Formula, Symmetry, System, Method, Remark, Result
SnGe6Se3Te4, Cm, "In at the Sn position (In_Sn), 1 of 4 replaced", HSE06, -, theoretical energy gap between occupied and unoccupied states 0.000 eV
CdTlSbBr6, P312, "neutral Br vacancy (V_Br), 27 atoms/cell", PBEsol, -, theoretical energy gap between occupied and unoccupied states 0.677 eV
ilmenite-type ZnSiO3, -, "Ru at the Si position (Ru_Si), 1 of 8 replaced", r2SCAN0, -, theoretical energy gap between occupied and unoccupied states 3.575 eV; total magnetic moment per cell 2 Bohr magnetons; largest atomic spin magnetic moment 1.374 Bohr magnetons
SnCr2Te4, I41/amd, "neutral Te vacancy, 28-atom cell", AM05, "doubtful: the moment doesn't fit the electron count, so bands are partly filled on this k-mesh", theoretical energy gap between occupied and unoccupied states 0.000 eV
SrAl2P2, P63/mmc, "neutral P vacancy, 40-atom cell", PBEsol, "doubtful: the moment doesn't fit the electron count, so bands are partly filled on this k-mesh", theoretical energy gap between occupied and unoccupied states 0.000 eV
Al2Ta3C, P4_132, "Be at the Al position (Be_Al), x_Be = 6.25%", r2SCAN, -, theoretical energy gap between occupied and unoccupied states 0.000 eV
Al2Ga3As2Sb3, I-4m2, "Zn at the Ga position (Zn_Ga) (next to 4 Sb), 1 of 9 replaced", WC, -, theoretical energy gap between occupied and unoccupied states 0.000 eV
tetradymite-type Sb2SeTe2, R-3m, "Si at the Te position (Si_Te), 1 of 14 replaced", rVV10, "doubtful: the k-points may have missed a band edge, or a crossing of bands", theoretical energy gap between occupied and unoccupied states 0.061 eV